Computed values

N-doped ZnTe (F-43m, 2.8×10²⁰ cm⁻³, 1.56% of Te sites substituted), periodic array of neutral dopants, at the undoped r2SCAN+rVV10 lattice, no spin-orbit coupling; LAK on r²SCAN geometries (remark: not checked against measurements); rigid-band EV − EF of the undoped host at the same hole density: 0.102 eV; electronic density of states at EF from the undoped band structure, held rigid with the same number of valence band holes: 4.2e+21 per eV per cm³
rhombohedral Bi2Te3 in R-3m, Br on Te's site, on the 3a site with 6 Bi neighbours at a mean 3.27 Å, with the pure elements as reservoirs; r²SCAN+rVV10 with HSE06 band edges (remark: not checked against measurements); formation energy for EF in the middle of the band gap: -0.69 eV; favored charge state for the Fermi level at the gap center: 1 e
H_i near the interfaces of the HfO2/SiO2/Si(001) stack, 1.4 Å into the amorphous SiO2 from interface 1, the upper (001) face of Si against SiO2, bonded to 2 Si at charge +1, bonded to 1 Si at charge -1; TASK (remark: one site in one model; its rebonding leaves an atom further out short of a bond; its depth differs with its charge; the same calculation in HSE06 missed its lab check); trap energy ET − EV for the +1/0 transition, referenced to the Si valence band: 0.19 eV
hafnon (HfSiO4), Mn_Hf, charge +1, spin 2, about Cs symmetry, nucleus: Si with 4 O at 1.57 to 1.66 Å, 3.52 Å from the atom with the most spin; HSE06 (remark: the ground state is unsure; the isotropic part lacks core polarization); Fermi-contact hyperfine coupling a for silicon-29: 7.35 MHz; axial component b of the ²⁹Si hyperfine tensor (A∥ = a + 2b): -0.25 MHz
TiC in Fm-3m, vacancy-mediated Sc diffusion, on Ti's site, paired with a vacancy of Ti; r²SCAN (remark: not checked against measurements; an upper bound; a lower path may be missing; activation energies built on it missed their lab check); Em (3D): 6.13 eV; highest transition-state energy among the impurity hops, referenced to the ground-state impurity–vacancy complex: 3.86 eV
F-terminated Si(100)-(2×1) (one F per dimer atom), F atom (in F4S, which has no bond to the surface; bonded to S; F-S 1.75 Å; one of 2 alike) of reacted SF6 (split into F4S (with no bond to the surface) and 2 × F (on Si)), coverage 0.85 per nm²; PBEsol ΔSCF on r²SCAN+rVV10 geometries (remark: not checked against measurements; other products may be lower); F 1s binding energy shift relative to F bonded to S in gas-phase SF6: -3.76 eV
the reaction ScCp2Cl* → Sc(cyclo[CCHCHCHCH])CpCl* + H* on Al/Sc-terminated Al3Sc(111) precovered with 6.9 Cl per nm², 2.03 nm² cell; optB88-vdW//rev-vdW-DF2 (remark: the same calculation in rev-vdW-DF2 missed its lab check on clean surfaces' barriers; any barrier to entering the layer is left out); transition-state level on the energy profile, with the gas-phase reactant as zero: -0.12 eV
wurtzite AlN, Cd_Al, charge +1, spin 1, about C1 symmetry, nucleus: N with 3 Al at 1.85 to 1.90 Å and 1 Cd at 2.11 Å, 3.47 Å from the atom with the most spin; DD-PBE0 on HSE06 geometries; ¹⁴N Fermi contact hyperfine constant: 3.47 MHz; nitrogen-14 anisotropic hyperfine parameter (A∥ − a)/2: 7.15 MHz; CQ(¹⁴N): 3.18 MHz; Voronoi spin population of the atom: 0.304 electrons
monoclinic Ga2O3, Ti_Ga-O_i associate, charge 0, spin 1/2, on the Ga site with 6 O at a mean 2.00 Å, about C1 symmetry, nucleus: Ga with 5 O at 1.85 to 2.01 Å, 2.01 Å from the atom with the most spin; r²SCAN on HSE06 geometries (remark: this charge is never the stable one); e²qQ/h for ⁶⁹Ga: 20.9 MHz; Voronoi spin population of the atom: -0.009 electrons
gaseous SnMe(OH)2, name: dihydroxo(methyl)tin; binary-encounter-Bethe (BEB) theory on G0W0 levels//ωB97X-D3(BJ) (remark: not checked against measurements); electron-impact TICS at 70 eV: 11.3 Å²; electron-impact TICS at 100 eV: 11.1 Å²; electron-impact TICS at 200 eV: 8.88 Å²; electron-impact TICS at 500 eV: 5.26 Å²; electron-impact TICS at 1000 eV: 3.20 Å²
a shorted capacitor of tetragonal (P4mm) PbZr0.5Ti0.5O3 (001) between SrO-ended SrVO3(001) electrodes, 17 cation planes thick, ending in (Zr,Ti)O2, ordered alloy, cubic perovskite SrVO3 strained to fit the film, abrupt single-domain model; PBEsol with a finer k-mesh on r²SCAN+rVV10 geometries (remark: the same calculation in HSE06 missed its lab check; sensitive to spin; carriers spilled into the film in r2SCAN+rVV10, so barriers and fields reflect a pinned band edge, not the interface); conduction-band offset from the electrode Fermi level (P away from the interface): 1.38 eV; electron barrier Φe at the interface with positive bound polarization charge: -0.26 eV; φBp at the interface where P points from the electrode into the film: 1.05 eV; p-type Schottky barrier with polarisation pointing towards the interface: 2.68 eV
zinc-blende GaAs, Cu_Ga-Se_As associate, charge -1, atom: Cu with 3 As at 2.35 Å and 1 Se at 2.46 Å, part of the defect; PBEsol ΔSCF on r²SCAN geometries (remark: such values missed their lab check, which had only other elements; one k-point can split like atoms by about 0.3 eV); Cu 2p core-level binding energy shift relative to substitutional Cu on the Ga site in charge state -2: 0.24 eV